Computed values

HfNbTi2C4 in Pmm2 was studied in DFT-LDA, where its DOS near E_F (about ±0.2 eV) equals 0.253 states/eV per atom.
Within WC, V2W2CN in I-4m2, #119 (on the lattice of Ti2W2CN) is found to have a DOS near E_F (about ±0.2 eV) of 0.692 states/eV per atom.
HfMn3P2 in I4mm, #107 was studied in DFT (PBEsol), where its DOS near E_F (about ±0.2 eV) equals 0.645 states/eV per atom, its spin polarization ratio near the Fermi energy equals -0.09 %, its G_Hill equals 93.09 GPa, its aggregate Young's modulus Y (VRH) equals 238.2 GPa, its second-order elastic constant C11 equals 268.9 GPa and its second-order elastic constant C12 equals 145.5 GPa.
MnCoPtNi in Pmmm was studied in r2SCAN+SOC, where its DOS near E_F (about ±0.2 eV) equals 0.535 states/eV per atom, its highest spin magnetic moment among all atomic sites equals 3.802 Bohr magnetons and its maximum on-site orbital magnetic moment (absolute value) equals 0.067 Bohr magnetons.
Within MS2, TaRe in Pm-3m, #221 (on the lattice of TaMn) is found to have a DOS near E_F (about ±0.2 eV) of 0.227 states/eV per atom and a Fermi velocity averaged over the Fermi surface of 9.685 10⁵ m/s.
LaIrGa5 in P4/mmm was studied in GAM, where its DOS near E_F (about ±0.2 eV) equals 0.354 states/eV per atom.
MgTiPtZn in F-43m, #216 was studied in WC, where its DOS near E_F (about ±0.2 eV) equals 0.494 states/eV per atom and its Fermi velocity averaged over the Fermi surface equals 2.924 10⁵ m/s.
MnGaGe in P4/nmm (-2.4% uniaxial strain along [100]) was studied in BEEF-vdW, where its DOS near E_F (about ±0.2 eV) equals 0.495 states/eV per atom, its spin polarization ratio near the Fermi energy equals 19.89 % and its highest spin magnetic moment among all atomic sites equals 2.289 Bohr magnetons. Experimentally, unstrained MnGaGe (Cu2Sb type, P4/nmm) has an ordered moment of 1.66 μB (for Mn, M(I) site).
Within rSCAN, YZrZn4 in F-43m, #216 (on the lattice of YZrAl4) is found to have a DOS near E_F (about ±0.2 eV) of 1.198 states/eV per atom.
Within BEEF-vdW, TiIrCu in Cmcm, #63 (on the lattice of TiCoCu) is found to have a DOS near E_F (about ±0.2 eV) of 0.515 states/eV per atom.
La2Pt3Si in Pmm2 was studied in AM05, where its DOS near E_F (about ±0.2 eV) equals 0.550 states/eV per atom.
Within DFT-LDA, ScIrGa2 in Cmcm (at 4.5 GPa) is found to have a DOS near E_F (about ±0.2 eV) of 0.599 states/eV per atom.
Within r2SCAN+rVV10, MgZrRu4 in F-43m, #216 (on the lattice of MgZrFe4) is found to have a DOS near E_F (about ±0.2 eV) of 0.874 states/eV per atom.
Hf2Ti2N3 in I4/mmm, #139 was studied in HSE06 hybrid DFT, where its DOS near E_F (about ±0.2 eV) equals 0.429 states/eV per atom.
Na2CdSbH in P4/mmm, #123 was studied in SCAN, where its DOS near E_F (about ±0.2 eV) equals 0.139 states/eV per atom.
Mg2Zn3Al in R-3m, #166 was studied in DFT (PBEsol), where its DOS near E_F (about ±0.2 eV) equals 0.320 states/eV per atom, its G_Hill equals 22.70 GPa, its aggregate Young's modulus Y (VRH) equals 61.28 GPa, its second-order elastic constant C11 equals 103.2 GPa, its second-order elastic constant C12 equals 54.68 GPa and its second-order elastic constant C13 equals 47.80 GPa.
LaSc3 in P-6m2 was studied in HSE06 hybrid DFT, where its DOS near E_F (about ±0.2 eV) equals 1.164 states/eV per atom, its Fermi velocity averaged over the Fermi surface equals 2.498 10⁵ m/s, its G_Hill equals 22.49 GPa, its aggregate Young's modulus Y (VRH) equals 57.86 GPa, its second-order elastic constant C11 equals 75.09 GPa and its second-order elastic constant C12 equals 41.83 GPa.
Within r2SCAN meta-GGA, Mo3Cu in P2/m, #10 (on the lattice of Mo3Ag) is found to have a DOS near E_F (about ±0.2 eV) of 0.752 states/eV per atom and a Fermi velocity averaged over the Fermi surface of 3.745 10⁵ m/s.
Within r2SCAN+rVV10, MAX-phase Mo2GaC (-1% biaxial strain in the (0001) plane) is found to have a DOS near E_F (about ±0.2 eV) of 0.513 states/eV per atom, a strain-induced change in total energy of 1.740 meV atom⁻¹ and an average in-plane stress (tensile positive) of -2.366 GPa.
In4GaAsBi4 in Imm2, #44 was studied in DFT (PBEsol), where its DOS near E_F (about ±0.2 eV) equals 0.109 states/eV per atom, its G_Hill equals 15.69 GPa, its aggregate Young's modulus Y (VRH) equals 41.62 GPa, its Poisson's ratio (Voigt–Reuss–Hill average) equals 0.326, its longitudinal wave speed c_L in a polycrystal equals 2.967 km/s and its speed of sound (shear waves, polycrystal) equals 1.507 km/s.
Within r2SCAN+SOC, BaScPd2Ga2 in P-3m1, #164 is found to have a DOS near E_F (about ±0.2 eV) of 0.703 states/eV per atom.
Within rSCAN, RuRh2Al4 in Cmmm, #65 is found to have a DOS near E_F (about ±0.2 eV) of 0.354 states/eV per atom.
In4GaAsSb4 in R3m, #160 (at 4.5 GPa) was studied in DFT-LDA, where its DOS near E_F (about ±0.2 eV) equals 0.042 states/eV per atom.
Within WC, MgPd3Ag2 in P-3m1 is found to have a DOS near E_F (about ±0.2 eV) of 0.211 states/eV per atom.